Calculated properties

Q: What does DFT (PBEsol) give for Hf0.25Zr0.75O2 in the polar orthorhombic Pca2_1 phase (fully relaxed, one Zr24Hf8O64 special quasirandom structure (SQS), single-domain, x_1 along the long axis and x_3 along P, with P referenced to fluorite) (remark: not checked against measurements)?
A: The elastic constant C44 is 84 GPa, the elastic constant C55 is 87 GPa and the elastic constant C66 is 125 GPa.

Task: estimate the DFT (PBEsol) result for polar orthorhombic (Pca21) HfO2 with Ce on 6.25% of the cation sites ((001) film at -3% biaxial strain, one quasi-random Hf30Ce2O64 cell, single domain, axis 1 the long one and 3 along the polarization as counted from fluorite) (remark: not checked against measurements).
Answer: elastic constant C44 93 GPa, elastic constant C55 101 GPa and elastic constant C66 150 GPa

Q: What does DFT (PBEsol) give for polar orthorhombic (Pca21) Hf0.5Zr0.5O2 with Sc on 12.5% of the cation sites and Nb on 12.5% of the cation sites (stress-free, one quasi-random Hf12Zr12Sc4Nb4O64 cell, single domain, axis 1 the long one and 3 along the polarization as counted from fluorite) (remark: not checked against measurements)?
A: The elastic constant C44 is 82 GPa, the elastic constant C55 is 82 GPa and the elastic constant C66 is 121 GPa.

Task: estimate the DFT-LDA result for polar orthorhombic (Pca21) HfO2 with Ca on 6.25% of the cation sites and compensating vacancies on 3.12% of the O sites ((111) film at -2% biaxial strain, one quasi-random Hf30Ca2O62 cell, single domain, axis 1 the long one and 3 along the polarization as counted from fluorite) (remark: not checked against measurements).
Answer: elastic constant C44 90 GPa, elastic constant C55 89 GPa and elastic constant C66 123 GPa